Computed values

## gaseous W(iPr)F5, name: pentafluoro(isopropyl)tungsten
ωB97X-D3(BJ) results
largest F-W-F angle: 162 degrees

## gaseous W(tBu)F5, name: (tert-butyl)pentafluorotungsten
ωB97X-D3(BJ) results
largest F-W-F angle: 165 degrees